Calculated properties

crystal; system; method; remark; result
interfacial Ag at coincident Mo(110)/w-AlN(000-1) (N-terminated); areal solute density 1/0.84 nm⁻², commensurate 6:5 surface cells, θ = 19.5°, ε(AlN) = 1.4%, -0.6%; PBEsol; "not checked against measurements; an idealized interface, with no sites tried inside the AlN"; segregation energy from a substitutional site in bulk Mo (negative if bound) (most stable site) -0.94 eV
chromium at the Σ9 (221)[1-10] symmetric tilt grain boundary in bcc molybdenum; replacing Mo at the most compressed boundary site, coverage of one solute atom per 0.89 nm²; r²SCAN; this method missed its lab check; segregation energy from a substitutional site in bulk Mo (negative if bound) -0.91 eV
silver at the coincidence-lattice interface between the (110) face of Mo and the (0001) face of Ru; A = 1.05 nm² per solute, coincidence lattice of 15:16 surface meshes, azimuthal rotation 24.7°, Ru strained by 3% and 0.9%; RPBE; "not checked against measurements; an idealized interface, with no sites tried inside the Ru"; segregation energy from a substitutional site in bulk Mo (negative if bound) (most stable site) -0.62 eV
Zn at the Mo(110)/TiN(111) coincidence interface with N-terminated TiN; most compressed Mo site, solute density 1/0.98 nm⁻², coincidence cell 14:13, twist 0.8°, ε(TiN) = 0.2%, -2.7%; r²SCAN; "not checked against measurements; an idealized interface, with no sites tried inside the TiN"; segregation energy from a substitutional site in bulk Mo (negative if bound) 0.57 eV
rhenium at the coincidence-lattice interface between the (110) face of Mo and the (0001) face of Ti; A = 1.05 nm² per solute, coincidence lattice of 15:14 surface meshes, azimuthal rotation 0.4°, Ti strained by 1.4% and -0.6%; RPBE; "not checked against measurements; an idealized interface, with no sites tried inside the Ti; the partner has distorted; a lower, rearranged form isn't counted; may depend strongly on the coverage"; segregation energy from a substitutional site in bulk Mo (negative if bound) (most stable site) -1.25 eV
Mn-doped Mo(110)/bilayer graphene coincidence interface; a single solute atom per 1.12 nm², 16:22 in-plane cell ratio, misoriented by 6.2°, graphene strained -0.1%/-2.6%; r²SCAN+rVV10; "not checked against measurements; an idealized interface, with no sites tried inside the graphene"; segregation energy from a substitutional site in bulk Mo (negative if bound) (most stable site) -0.63 eV
Zr at the Mo/β-Si3N4 coincidence phase boundary, (110) plane of Mo against (0001) plane of β-Si3N4; solute at the most open of the Mo sites, 1.05 nm² of interface per solute, matching 15:2 surface unit cells, rotated 19.5°, Si3N4 at 3.6% and 1.5% strain; r²SCAN; "not checked against measurements; an idealized interface, with no sites tried inside the Si3N4"; segregation energy from a substitutional site in bulk Mo (negative if bound) -1.54 eV
Ge at the coincidence interface of Mo(110) with Ta-terminated WC-type TaN(0001); substituting on the most open Mo site, one solute atom per 1.05 nm², matched at 15:14 surface cells, rotated by 0.4°, TaN strained by 1.4% and -0.7%; r²SCAN; "not checked against measurements; an idealized interface, with no sites tried inside the TaN"; segregation energy from a substitutional site in bulk Mo (negative if bound) -0.22 eV